First-principles data

optB88-vdW//rev-vdW-DF2 gives Co(acac)2 adsorbed on Co/Si-terminated CoSi(100) precovered with 1.9 acac per nm² (1.56 nm² cell, acac: acetylacetonate) (remark: the same calculation in rev-vdW-DF2 missed its lab check on clean surfaces) an adsorption energy ΔE_ads (exothermic negative) of -1.31 eV.